r2SCAN ΔSCF on r2SCAN+rVV10 geometries predicts that a surface Al atom (bonded to 3 O, and to Cl of the adsorbate; 0.5 Å above the adsorbate-free surface's top heavy atom; one of 2 alike) beside reacted SiCl2 (split into Si (on O) and 2 × Cl (on Al)) on clean α-Al2O3(0001) slab (adsorption density 0.73 nm⁻²) (remark: its lab check passed, but had no case like this; its calibration, in a metal, may not carry over; other products may be lower) has an Al 2p3/2 binding energy (referenced to the vacuum level of the adsorbate-free surface, calibrated to one measured line) of 78.36 eV.